Task: estimate the TASK result for PZT 50/50 in P4/mmm.
Answer: median energy of the optical transitions 7.196 eV

Task: estimate the MACE-MPA-0 (machine-learned potential) result for Tl2LiMnH6 in P-3m1.
Answer: volume 13.1 Å³/atom

Q: What does SOGGA give for SiSSe in Pmm2 (remark: doubtful: it includes the strain energy of another functional's geometry)?
A: The formation energy is -0.46 eV/atom.

Task: estimate the DFT (LDA) result for ScCrW4 in Cm (at 6 GPa).
Answer: density of states within about 0.2 eV of the Fermi level 0.705 states/eV per atom